DFT results

Au1 F5 Rb2 (P4/mmm) | r2SCAN+rVV10 | volume per atom: 19.7 Å3/atom
Cl3 Ge1 Na1 (R3c) | PET-OMat-S (machine-learned potential) | c$_{44}$: 3.54 GPa | ν$_{VRH}$: 0.152 | isotropic aggregate V$_{P}$: 1.886 km s⁻¹ | aggregate shear-wave velocity V$_{S}$: 1.208 km s⁻¹ | elastic Debye temperature θ$_{D}$: 125.1 K
Mo3WO12 (Pm) | r2SCAN (remark: doubtful) | direction-averaged hole mass m$_{h}$ (harmonic mean): 1.527 mₑ
Cu1 Ge2 La2 Pd1 (P$\bar{6}$m2), uniaxial ε_[1$\bar{1}$00] = +2.4%, ε$_{⊥}$ = 0 | HSE06 | calculated band gap: 0.00 eV